Q: What does HSE give for SnNa3S3 [C2/m]?
A: The calculated energy gap is 3.12 eV.